DFT results

Compound & Symmetry & Case & Method & Remark & Result \\
\hline
SrMg$_{5}$Y$_{4}$ & P4/mmm & point defect Hf$_{\mathrm{Y}}$ (next to 8 Mg and 6 Y), 1/16 substitution & optB86b-vdW & - & density of states within about 0.4 eV of the Fermi level 1.017 states/eV per atom \\
NbVW$_{2}$ & F-43m & point defect Fe$_{\mathrm{W}}$ (next to 4 V and 4 W), 25% Fe substitution & SCAN+rVV10 & - & density of states within about 0.4 eV of the Fermi level 0.612 states/eV per atom \\
Sb4Se3 & R-3m & Te substituting for Se (site 3 of 3), 16.7% Te & DFT (LDA) & - & density of states within about 0.4 eV of the Fermi level 0.112 states/eV per atom \\
Ra$_{2}$YOsO$_{6}$ & Fm-3m & point defect N$_{\mathrm{O}}$, 1/18 substitution & DFT (PBEsol) & not the ground state; doubtful: the moment doesn't fit the electron count, so bands are partly filled on this k-mesh & density of states within about 0.4 eV of the Fermi level 0.297 states/eV per atom; spin polarisation near the Fermi level 10.88 %; net spin moment of the cell 4.507 μB; largest spin moment on one atom 1.365 μB \\